Computed values

Formula  Symmetry  Case  Functional  Heat of formation [eV/atom]
MgAl₂S₄  P4₁22  -  r²SCAN+rVV10  -1.4
W₂N₃  P6₃/mmc  spin polarization neglected  r2SCAN  -0.2
ThRu₃  Cmcm  -  PBEsol  -0.1
CaZn₃As₃  P6₃mc  -  r2SCAN  -0.6
La3SmSi4O5N6  P213  -  r2SCAN  -2.4
SrAl₄O₇  P6₃/m  -  r2SCAN  -3.3
Er₅Rh₂B₈  Cmmm  spin polarization neglected  r2SCAN  -0.7
TiTaS₄  C2/c  -  rev-vdW-DF2  -1.2